* diamond cubic Si [No. 227], Sb-N pair (Sb_Si–Nᵢ), charge +1, spin 1/2, about Cs symmetry, nucleus: Si with 4 Si at 2.33 to 2.36 Å, 3.72 Å from the atom with the most spin, mean of 2 alike: HSE06 (remark: sensitive to the k-mesh) net spin on the atom (in its Voronoi cell) 0.031 electrons, net s spin on the atom (in its PAW sphere) 0.003 electrons, net p spin on the atom (in its PAW sphere) 0.010 electrons, net d spin on the atom (in its PAW sphere) 0.001 electrons